Computed values

boron monoarsenide (BAs) (F4̄3m, no. 216), under (111)[11̄0] shear, all other stress components relaxed | r²SCAN | true shear stress (at 21% shear strain) 20.1 GPa | true shear stress (at 24.5% shear strain) 21.5 GPa | true shear stress (at 28% shear strain) 22.5 GPa | true shear stress (at 31.5% shear strain) 22.7 GPa | true shear stress (at 35% shear strain) 22.3 GPa | true shear stress (at 38.5% shear strain) 20.8 GPa
potassium tantalum oxide (KTaO₃) (Pm3̄m, no. 221), cubic perovskite, (001)[110] shear, remaining stress components relaxed | RPBE | true shear stress (at 1.4% shear strain) 1.36 GPa | true shear stress (at 3.5% shear strain) 3.41 GPa
BeTe (F-43m), in shear on (111) along [-1-12], other stresses relaxed | RPBE | true shear stress (at 31.5% shear strain) 8.67 GPa
InAs (F-43m), in shear on (111) along [-1-12], other stresses relaxed | RPBE | true shear stress (at 1.4% shear strain) 0.28 GPa | true shear stress (at 3.5% shear strain) 0.72 GPa | true shear stress (at 7% shear strain) 1.50 GPa | true shear stress (at 10.5% shear strain) 2.32 GPa | true shear stress (at 14% shear strain) 3.14 GPa | true shear stress (at 17.5% shear strain) 3.92 GPa
elemental silicon (Si) (P6₃/mmc, no. 194), hexagonal-diamond structure, in shear on (0001) along [1-100], other stresses relaxed | r²SCAN | true shear stress (at 1.4% shear strain) 0.76 GPa | true shear stress (at 3.5% shear strain) 1.89 GPa | true shear stress (at 7% shear strain) 3.76 GPa | true shear stress (at 10.5% shear strain) 5.56 GPa | true shear stress (at 14% shear strain) 7.22 GPa | true shear stress (at 17.5% shear strain) 8.62 GPa
TiN (Fm-3m), in shear on (111) along [11-2], other stresses relaxed | r²SCAN (remark: past the first instability in r2SCAN) | true shear stress (at 17.5% shear strain) 34.1 GPa | true shear stress (at 21% shear strain) 38.7 GPa | true shear stress (at 24.5% shear strain) 42.2 GPa | true shear stress (at 28% shear strain) 44.5 GPa | true shear stress (at 31.5% shear strain) 46.4 GPa | true shear stress (at 35% shear strain) 47.9 GPa
niobium trialuminide (NbAl₃) (I4/mmm, no. 139), D0₂₂, (010)[100] shear, other stress components relaxed | RPBE | true shear stress (at 1.4% shear strain) 1.82 GPa | true shear stress (at 3.5% shear strain) 4.53 GPa | true shear stress (at 7% shear strain) 8.87 GPa | true shear stress (at 10.5% shear strain) 12.8 GPa | true shear stress (at 14% shear strain) 16.2 GPa | true shear stress (at 17.5% shear strain) 19.1 GPa
yttrium(III) oxide (Y₂O₃) (Ia3̄, no. 206), bixbyite-type, (011)[100] shear, remaining stresses relaxed | RPBE | true shear stress (at 1.4% shear strain) 0.94 GPa | true shear stress (at 3.5% shear strain) 2.33 GPa | true shear stress (at 7% shear strain) 4.61 GPa | true shear stress (at 10.5% shear strain) 6.81 GPa | true shear stress (at 14% shear strain) 8.87 GPa | true shear stress (at 17.5% shear strain) 10.7 GPa
gallium(III) antimonide (GaSb) (F4̄3m, no. 216), under (110)[11̄0] shear, all other stress components relaxed | RPBE | true shear stress (at 21% shear strain) 3.48 GPa | true shear stress (at 24.5% shear strain) 3.69 GPa | true shear stress (at 28% shear strain) 3.79 GPa | true shear stress (at 31.5% shear strain) 3.75 GPa | true shear stress (at 35% shear strain) 3.65 GPa
zirconium(IV) carbide (ZrC) (Fm3̄m, no. 225), under (111)[112̄] shear, all other stress components relaxed | RPBE | true shear stress (at 1.4% shear strain) 2.26 GPa | true shear stress (at 3.5% shear strain) 5.74 GPa | true shear stress (at 7% shear strain) 11.6 GPa | true shear stress (at 10.5% shear strain) 17.2 GPa | true shear stress (at 14% shear strain) 22.6 GPa
IrAl3 (P63/mmc), Na3As-type structure, in shear on (11-20) along [1-100], other stresses relaxed | PBEsol | true shear stress (at 1.4% shear strain) 0.37 GPa | true shear stress (at 3.5% shear strain) 1.06 GPa | true shear stress (at 7% shear strain) 2.45 GPa | true shear stress (at 10.5% shear strain) 3.49 GPa | true shear stress (at 14% shear strain) 5.00 GPa | true shear stress (at 17.1% shear strain) 6.25 GPa
copper dialuminide (CuAl₂) (I4/mcm, no. 140), C16-type structure, fully relaxed shear deformation in the (110)[001] system | PBEsol (remark: past the first instability in r2SCAN) | true shear stress (at 38.5% shear strain) 9.30 GPa | true shear stress (at 42% shear strain) 8.88 GPa
RuSi (Pm-3m), in shear on (123) along [-1-11], other stresses relaxed | r²SCAN (remark: past the first instability in r2SCAN) | true shear stress (at 17.5% shear strain) 19.0 GPa | true shear stress (at 21% shear strain) 19.0 GPa | true shear stress (at 24.5% shear strain) 18.6 GPa
zirconium(III) nitride (ZrN) (Fm3̄m, no. 225), under (110)[001] shear, all other stress components relaxed | RPBE (remark: past the first instability in r2SCAN) | true shear stress (at 35% shear strain) 44.4 GPa | true shear stress (at 38.5% shear strain) 46.7 GPa | true shear stress (at 40.2% shear strain) 47.4 GPa | true shear stress (at 42% shear strain) 47.1 GPa | true shear stress (at 45.5% shear strain) 44.9 GPa